Simulation summary

ZnPbPAs (P3m1, #156), fixed ZnSnPAs cell | GGA-PBEsol | ⟨dNN⟩: 2.444 Å | average distance from the Pb site to its 4 nearest neighbors: 2.642 Å
Hg₃S₂Se (I-4m2, #119), fixed Cd₃S₂Se cell | GGA-PBEsol | ⟨dNN⟩: 2.548 Å | average distance from the Hg site to its 4 nearest neighbors: 2.563 Å
Mn₂AsCl (Cm, #8), fixed Mn₂PCl cell | GGA-PBEsol | ⟨dNN⟩: 2.236 Å | average distance from the As site to its 4 nearest neighbors: 2.305 Å
CsCu₂Cl₃ (Cmcm, #63), +4.5% (001) biaxial strain, out-of-plane dimension fixed | r²SCAN | ⟨dNN⟩: 2.538 Å | shortest Cs–neighbor distance in the first coordination shell: 3.617 Å | longest Cs–X distance (X = first-shell neighbor): 3.678 Å
rutile NiF2 (P42/mnm), +2.4% biaxial strain in the (001) plane, other dimensions held | GGA-PBEsol | ⟨dNN⟩: 2.015 Å | shortest Ni–neighbor distance in the first coordination shell: 2.015 Å | longest Ni–X distance (X = first-shell neighbor): 2.037 Å
WNb₆ (Fmmm, #69), fixed WMo₆ cell | GGA-PBEsol | ⟨dNN⟩: 2.698 Å | average distance from the Nb site to its 8 nearest neighbors: 2.718 Å
PtTe (R-3m, #166), +1.5% (0001) biaxial strain, out-of-plane dimension fixed | rev-vdW-DF2 | ⟨dNN⟩: 2.638 Å | shortest Te–neighbor distance in the first coordination shell: 2.638 Å | longest Te–X distance (X = first-shell neighbor): 2.638 Å
GeSe, atomically thin sheet, both in-plane lattice constants changed by +0.5% | GGA-PBE | ⟨dNN⟩: 2.568 Å | distance between the outermost atomic planes: 1.442 Å | shortest Ge–neighbor distance in the first coordination shell: 2.568 Å | longest Ge–X distance (X = first-shell neighbor): 2.568 Å